Simulation summary

Within PET-OMat-S (machine-learned potential), Zr2VGa3 (space group R-3m) is found to have an E$_{f}$ of -0.5 eV/atom. AgZn$_{2}$Al (space group Pmmn) was studied in PET-OMAD-S (machine-learned potential), where its E$_{f}$ equals 0.0 eV/atom.